Calculations on the Mg2AuSn(110) surface (#123) (t_film = 9.2 Å) with DFT-PBEsol yield a work function of 3.79 eV. With r2SCAN+SOC, we obtain for the point defect Pb_Hf (site 1 of 3) in Hf5Zr2N7 (#139) (20% Pb substitution) a density of states within about 0.4 eV of the Fermi level of 0.239 states/eV per atom. Calculations on NaHS (R3m) with r2SCAN+D4 yield a calculated band gap of 3.99 eV. With TASK, we obtain for BaMnPtO6 (P312) (remark: doubtful: the gap is so narrow that the bands may be crossed or inverted) a calculated band gap of 0.13 eV. With r2SCAN+D3(BJ), we obtain for a sheet of tellurium disulfide (#5) (2-layer-thick film) an ionization energy of 5.77 eV. With optB88-vdW, we obtain for La2Ag4ZnAl3 (#21) a density of states within about 0.4 eV of the Fermi level of 0.682 states/eV per atom. Calculations on the point defect Sn_Mg (site 1 of 3) in Ca6Mg5Al (#12) (1 out of 10) with hybrid DFT (HSE06) yield a density of states within about 0.4 eV of the Fermi level of 0.548 states/eV per atom. Calculations on Rb2CaMgBi2 (#115) with DFT (r2SCAN) yield a lattice constant a of 5.197 Å and a lattice constant c of 8.729 Å. With PET-MAD-S 1.6 (machine-learned potential), we obtain for the point defect Si_Ga (site 2 of 3) in ordered Mg0.5Zn1.5LaGa2 (#21) (1 out of 12) a substitution energy of 0.31 eV. Calculations on CuZn2GaS4 (I-42m) with DFT (LDA) yield a calculated widest gap near the Fermi level of 1.373 eV and a calculated gap between filled and empty levels of 1.373 eV. Calculations on the Cs2In2As2O(010) surface (#12) (t_film = 10.8 Å) with DFT (r2SCAN) yield a surface energy of 0.48 J/m². Calculations on the (010) surface of ZrGe (Cmcm) (10.1 Å film) with DFT (r2SCAN) yield a work function of 3.39 eV. Calculations on Ba4SbTe2Cl (I4/mmm) with DFT-PBEsol yield a hole mass (harmonic mean over directions) of 0.308 m_e, a shear modulus (Hill average) of 16.60 GPa, a Young's modulus (Hill average) of 41.80 GPa, an elastic constant C11 of 76.03 GPa and an elastic constant C12 of 8.04 GPa. With HSEsol, we obtain for Rb2KAs (#63) a calculated band gap of 0.43 eV. With HISS, we obtain for Mo3VS4Se4 (Imm2) a density of states within about 0.4 eV of the Fermi level of 0.200 states/eV per atom. With DFT (r2SCAN), we obtain for Pt2Al (#225) a lattice constant a of 5.776 Å. With DFT (LDA), we obtain for the point defect Si_B in HZn2BO4 (#4) (25% Si substitution) a net spin moment of the cell of 1 μB and a largest spin moment on one atom of 0.580 μB. Calculations on the (110) surface of HfZr5In4 (P4/mmm) (4.4 Å film) with HISS yield a density of states within about 0.2 eV of the Fermi level of 1.198 states/eV per atom. Calculations on the LaBS3(100) surface (#11) (t_film = 5.0 Å) with DFT (LDA) (remark: doubtful: it includes the strain energy of another functional's geometry) yield a surface energy of 0.28 J/m². Calculations on SrCa2Pd2 (P4/mbm) with DFT-PBEsol (remark: without LO-TO splitting) yield a highest zone-center phonon of 192 cm⁻¹. Calculations on the point defect Pt_Fe in FeSb4 (#5) (1 out of 6) with DFT-PBEsol yield a calculated gap between filled and empty levels of 0.000 eV. With DFT (LDA), we obtain for a sheet of ordered In0.875Ga0.125Se (#8) (1L nanosheet) an electron effective mass of 0.16 electron masses. With hybrid DFT (HSE06), we obtain for Cs2PtF4Cl2 (#139) a calculated smallest direct gap of 3.797 eV. With hybrid DFT (HSE06), we obtain for the Zr4RhGa(100) surface (#97) (t_film = 6.6 Å) a density of states within about 0.2 eV of the Fermi level of 0.606 states/eV per atom.